Simulation summary

When an atomically thin sheet of antimony telluride (Sb2Te3) (biaxial strain ε_∥ = -1%) is calculated with HSE06@PBE, the computed smallest direct gap is 1.268 eV.
In experiments on LaAlO3 (perovskite, R-3c), the band gap is 5.6 eV. When cubic perovskite lanthanum aluminate is calculated with HSE06@PBE, the computed smallest direct gap is 5.338 eV.
When Zn2Sc2O5 (P63/mmc) is calculated with PBE, the computed band-gap energy is 2.46 eV.
We ran LDA on NbTe2 (R3m) and found that its DOS within ~0.2 eV of E_F is 0.988 states/eV per atom and its Fermi-surface average of v_F is 2.404 10⁵ m/s.
When SnCa2PBr3 (P4/mmm) is calculated with MS2 (remark: doubtful: the k-mesh, or the interpolation on it, may be too coarse), the DOS within ~0.2 eV of E_F is 0.103 states/eV per atom.
When GeWO5 (I4mm) is calculated with r²SCAN, the cell length a is 5.060 Å, the c-axis lattice parameter is 8.811 Å, the density is 4.952 g/cm3 and the mean nearest-neighbour (NN) spacing is 1.805 Å.
We ran LDA on ψ-In2Au3 and found that its DOS within ~0.2 eV of E_F is 0.293 states/eV per atom.
When an atomically thin sheet of TaHfSe2Te2 (uniaxially strained by +2% along a shortest lattice vector) is calculated with PBE, the computed band-gap energy is 0.00 eV.
Experimentally, unstrained MgSiO3 (enstatite, Pbca) has a band gap of 8.8 eV (300 K, normal-incidence specular reflectance). We ran PBEsol0 on high-temperature clinoenstatite (magnesium metasilicate) (C2/c) (ε_[001] = +1%, uniaxial) and found that its computed band-gap energy is 6.87 eV.
When SiPb (I-4m2) is calculated with PBE, the cell length a is 5.601 Å, the c-axis lattice parameter is 3.149 Å, the density is 7.910 g/cm3, the mean nearest-neighbour (NN) spacing is 2.909 Å and the min. NN distance for Pb is 2.909 Å.
We ran PBEsol on Al2NiCo (Pmn21) (same cell size and shape as CoNiSi2) and found that its mean nearest-neighbour (NN) spacing is 2.301 Å and its average distance from the Al site to its 8 nearest neighbors is 2.391 Å.
We ran MACE-MPA-0 (machine-learned potential) on CaCo2O4 (Cmcm) (-2.25% biaxial strain in the (001) plane, other dimensions held) and found that its E_strained − E_unstrained is 7.990 meV/atom and its mean in-plane stress σ_∥ (positive = tensile) is -5.290 GPa.